First-principles data

We ran r2SCAN+U on a (01-12)-oriented surface of aluminum vanadium oxide Al4V2O9 (P-3c1, trigonal) and found that its cation-site CO adsorption energy is -0.96 eV.

We ran DFT-r2SCAN on a (111)-oriented surface of scandium rhodium oxide Sc3RhO6 (Ia-3, cubic) (on: cation) and found that its cation-site CO adsorption energy is -2.06 eV.

When a (100)-oriented surface of calcium titanium oxide Ca3Ti2O7 (Cmc21, orthorhombic) is calculated with DFT-r2SCAN, the cation-site CO adsorption energy is -0.30 eV.

We ran r2SCAN+U on the (100) surface of spinel CdFe2O4 (Fd-3m) and found that its cation-site CO adsorption energy is -0.47 eV.

We ran DFT-r2SCAN on a (10-11)-oriented Br6Cs2O18Pd surface (R-3, rhombohedral) (on: cation) and found that its cation-site CO adsorption energy is -0.13 eV, its cation-site H2O adsorption energy is -0.52 eV and its adsorption energy difference (CO minus H2O) at a metal or metalloid cation site is 0.39 eV.

We ran r2SCAN+U on the (110) surface of LiNiNbO4 (P4322) (on: cation) and found that its cation-site CO adsorption energy is -0.61 eV, its cation-site H2O adsorption energy is -1.02 eV and its adsorption energy difference (CO minus H2O) at a metal or metalloid cation site is 0.41 eV.

When a (101)-oriented melilite-type Ba2Ge2MnO7 surface is calculated with DFT-r2SCAN, the cation-site CO adsorption energy is -0.54 eV.

We ran r2SCAN+U on the (001) surface of Mn3O4 (I41/amd) and found that its cation-site CO adsorption energy is -0.22 eV and its adsorption energy difference (CO minus H2O) at a metal or metalloid cation site is 0.31 eV.

When the (010) surface of GeV3O9 (Cc) is calculated with r2SCAN+U, the cation-site CO adsorption energy is -0.93 eV.

When a (310)-oriented low-temperature trivanadium pentoxide surface (on: cation) is calculated with r2SCAN+U, the cation-site CO adsorption energy is -1.04 eV.

When a (010)-oriented surface of iron oxide Fe5O7 (Cm, monoclinic) is calculated with r2SCAN+U, the cation-site CO adsorption energy is -0.60 eV.

We ran r2SCAN+U on a (001)-oriented surface of magnesium molybdenum oxide Mg2MoO4 (P4122, tetragonal) and found that its cation-site CO adsorption energy is -1.03 eV.